DFT-PBEsol run on Ni4CuAgIn6 in P2/m, +2.4% uniaxial strain along [100], other dimensions held finished: density of states within about 0.4 eV of the Fermi level = 0.464 states/eV per atom, energy relative to the unstrained cell = 5.433 meV/atom, uniaxial stress, positive in tension = 3.904 GPa
DFT-PBEsol run on V₃CoN₂ in P6₃/mmc finished: volume = 10 Å³ per atom